At the SCAN level, Na3VAs2Cl2 (Fmm2) (at 1 GPa) shows a hole effective mass m_h* harmonically averaged over directions of 0.486 mₑ.
At the HSE06@PBE level, ZrSiO4 (Amm2) shows a calculated lowest direct bandgap of 6.496 eV.